r2SCAN-D4//ωB97X-D3(BJ) gives the gas-phase ligand exchange SnCl2 + SiF4 → SnClF + SiClF3 (remark: not checked against measurements) a ΔH_r(T = 298 K) of 74.9 kJ/mol. PBE0-D3(BJ)//ωB97X-D3(BJ) gives the gas-phase ligand-exchange reaction ScHCl2 + SiH4 → ScH2Cl + SiH3Cl (remark: not checked against measurements) a ΔH_r(T = 298 K) of 142.3 kJ/mol. ωB97M-V//ωB97X-D3(BJ) gives the gas-phase oxygen transfer Ir(Me-amd)(CO)2 + N2O → IrO(Me-amd)(CO)2 + N2 (Me-amd: N,N'-dimethylacetamidinate) (remark: this method missed its lab check on transition metals' reaction enthalpies) a ΔH_r(T = 298 K) of -22.8 kJ/mol, a ΔG_rxn (100 °C, 1 bar) of -22.6 kJ/mol, a ΔG_rxn (200 °C, 1 bar) of -22.9 kJ/mol, a ΔG_rxn (300 °C, 1 bar) of -23.5 kJ/mol and a ΔG_rxn (400 °C, 1 bar) of -24.1 kJ/mol. PBE0-D3(BJ)//ωB97X-D3(BJ) predicts that the gas-phase formation of BCl2CH3 and CH4 from BCl(CH3)2 and HCl by protonolysis has a ΔH_r(T = 298 K) of -77.6 kJ/mol. ωB97M-V//ωB97X-D3(BJ) gives the gas-phase ligand exchange NiCp(NO) + AlCl3 → NiCl(NO) + AlCpCl2 (remark: not checked against measurements; spin-contaminated) a ΔH_r(T = 298 K) of 86.9 kJ/mol, a ΔG_rxn (100 °C, 1 bar) of 77.4 kJ/mol, a ΔG_rxn (200 °C, 1 bar) of 75.1 kJ/mol, a ΔG_rxn (300 °C, 1 bar) of 72.8 kJ/mol and a ΔG_rxn (400 °C, 1 bar) of 70.5 kJ/mol. PW6B95-D3(BJ)//ωB97X-D3(BJ) predicts that the protolysis reaction Co(CH2CHCH2)(CO)3(g) + (CH3)3CNH2(g) → Co((CH3)3CNH)(CO)3(g) + CH3CHCH2(g) (remark: the same calculation in ωB97M-V missed its lab check on transition metals' reaction enthalpies; a ground state's spin is unsure) has a ΔH_r(T = 298 K) of 49.7 kJ/mol. CCSD(T)//ωB97X-D3(BJ) predicts that the gas-phase formation of SiI2(OCH3)2 and CH3OH from SiI(OCH3)3 and HI by protonolysis has a ΔH_r(T = 298 K) of 43.3 kJ/mol. PW6B95-D3(BJ)//ωB97X-D3(BJ) gives the vapor-phase conversion of CuI into CuH(CH3O)I via CH3OH oxidative addition (remark: the same calculation in ωB97M-V missed its lab check on transition metals' reaction enthalpies; a species has a lower, rearranged form; a species is a high-lying triplet, not what would really form) a ΔH_r(T = 298 K) of 211.2 kJ/mol. PW6B95-D3(BJ)//ωB97X-D3(BJ) predicts that the gas-phase protolysis RhCl3 + H2O2 → Rh(OOH)Cl2 + HCl (remark: the same calculation in ωB97M-V missed its lab check on transition metals' reaction enthalpies; a ground state's spin is unsure) has a ΔH_r(T = 298 K) of -5.7 kJ/mol. PBE0-D3(BJ)//ωB97X-D3(BJ) predicts that the gas-phase protolysis Ti(CH3O)Cl3 + CH3OH → Ti(CH3O)2Cl2 + HCl (remark: the same calculation in ωB97M-V missed its lab check on transition metals' reaction enthalpies) has a ΔH_r(T = 298 K) of 2.8 kJ/mol. PW6B95-D3(BJ)//ωB97X-D3(BJ) gives the gas-phase protolysis In(CH3O)2(CH3) + CH3OH → In(CH3O)3 + CH4 a ΔH_r(T = 298 K) of -22.2 kJ/mol. ωB97M-V//ωB97X-D3(BJ) predicts that the gas-phase silylation Ir(Me-amd)(CO)2 + Si2H6 → Ir(SiH3)(CO)2 + SiH3N(C(CH3)(NCH3))(CH3) (Me-amd: N,N'-dimethylacetamidinate) (remark: not checked against measurements) has a ΔH_r(T = 298 K) of 59.9 kJ/mol, a ΔG_rxn (100 °C, 1 bar) of 51.9 kJ/mol, a ΔG_rxn (200 °C, 1 bar) of 49.3 kJ/mol, a ΔG_rxn (300 °C, 1 bar) of 46.8 kJ/mol and a ΔG_rxn (400 °C, 1 bar) of 44.2 kJ/mol. PBE0-D3(BJ)//ωB97X-D3(BJ) predicts that the gas-phase insertion WH2Cp2 + GeH2 → WH(GeH3)Cp2 (remark: the same calculation in ωB97M-V missed its lab check on transition metals' reaction enthalpies) has a ΔH_r(T = 298 K) of -214.8 kJ/mol. PBE0-D3(BJ)//ωB97X-D3(BJ) predicts that the vapor-phase conversion of Mo(CH2CHCHCH2)2 into Mo(CH2CHCHCH2)2(SiH3)2 via Si2H6 oxidative addition (remark: the same calculation in ωB97M-V missed its lab check on transition metals' reaction enthalpies; a species has a lower, rearranged form; the bond is only partly broken in the product) has a ΔH_r(T = 298 K) of -152.7 kJ/mol. r2SCAN-D4//ωB97X-D3(BJ) gives the insertion SiHCl3(g) + GeH2(g) → GeH3SiCl3(g) a ΔH_r(T = 298 K) of -193.7 kJ/mol. PBE0-D3(BJ)//ωB97X-D3(BJ) gives the gas-phase ligand-exchange reaction PtF6 + SiH2Cl2 → PtClF5 + SiH2ClF (remark: not checked against measurements; strong spin-orbit coupling is left out) a ΔH_r(T = 298 K) of -119.5 kJ/mol.